Simulation summary

Compound, Space group, System, Theory, Remark, Result
β-trisilicon tetranitride, -, "Ir substituting for Si (Ir_Si), charge -2, spin 1/2, about C1 symmetry, nucleus: Si with 4 N at 1.64 to 1.76 Å, 3.12 Å from the atom with the most spin", HSE06, the ground state is unsure; the isotropic part lacks core polarization, ²⁹Si Fermi contact term 7.75 MHz; anisotropic part b of the silicon-29 hyperfine interaction (where A∥ = a + 2b) -1.16 MHz
Ge(111) covered by 1 ML H (one per top Ge atom), -, "etch step (*Ge)GeCl3 + Cl(g) → *Ge• + GeCl4(g) (Cl• breaking the last Ge-Ge back bond), simulation cell with a 1.25 nm² cross-section parallel to the surface", rev-vdW-DF2//r2SCAN+rVV10, not checked against measurements; its electronic state is in doubt, product desorption energy 0.28 eV
alpha-quartz SiO2, P3221, "N on O's site next to S on O's site, charge 0, spin 1/2, about C1 symmetry, nucleus: O with 2 Si at 1.60 to 1.61 Å, 5.37 Å from the atom with the most spin", DD-PBE0 on HSE06 geometries, -, isotropic part of the ¹⁷O hyperfine tensor -2.31 MHz; electron–nuclear dipolar coupling constant T for ¹⁷O (A∥ = A_iso + 2T) -1.06 MHz; CQ(¹⁷O) -5.52 MHz; atomic spin population (Voronoi partitioning) 0.006 electrons
one Mo adatom on monolayer WS2 stretched biaxially by 1.5%, -, -, rev-vdW-DF2, "the same calculation in r2SCAN+rVV10 missed its lab check on barriers; the adatom is metastable, as it's lower once it enters or rearranges the surface; assumes that the spin changes freely along the path; functionals disagree on its spin", hopping barrier along the easiest diffusion direction 0.444 eV
polar orthorhombic (Pca21) HfO2 with Y on 12.5% of the cation sites and Mo on 6.25% of the cation sites, -, "zero external stress, random alloy modelled by one Hf26Y4Mo2O64 SQS", r2SCAN, not checked against measurements, Hill-averaged bulk modulus 180 GPa; shear modulus (Voigt–Reuss–Hill average) 97 GPa
hexagonal lanthanum sesquioxide, -, F interstitial defect (F_i), HSE06, a lower state may be missing; r2SCAN misplaces the host's 4f levels; a charge may not be stable; the host's gap may be too narrow; the guest may have taken a host atom's site; this method missed its lab check, (3+/2+) thermodynamic transition level above the valence band edge 0.11 eV
amorphous InGaZnO_x (In/Ga/Zn molar ratio 3/2/1), -, "O atom (bonded to 2 In and 1 Zn; 2.95 Å from the defect) at an O vacancy holding one H (charge +1; as H on metal; the missing O was bonded to 3 In; nearest metals In at 2.0 Å, In at 2.5 Å, In at 3.2 Å, In at 3.3 Å and Ga at 3.5 Å)", HSE06 on r2SCAN geometries, such values missed their lab check; a learned potential made the glass, nuclear quadrupole coupling constant C_Q of ¹⁷O 4.64 MHz
Sc-doped wurtzite ZnO with Sc on 8.33% of cation sites and charge-compensating vacancies on 4.17% of cation sites, -, "zero external stress, random alloy modelled by one Zn42Sc4O48 SQS", r2SCAN+rVV10, not checked against measurements, longitudinal sound velocity v33^D 5.93 km/s